## Y_Hf in a-Hf41Si11N48, mean over sites
RPBE on r2SCAN geometries results
remark: not checked against measurements; a learned potential made the glass; sites were chosen for an easy hop of the host's atom
binding energy with an adjacent hafnium vacancy, positive when binding is favorable: 0.20 eV
migration barrier into a neighboring Hf vacancy: 1.23 eV
Ea(vacancy hop) − Ea(Hf self-hop), from barrier difference minus vacancy binding: -0.62 eV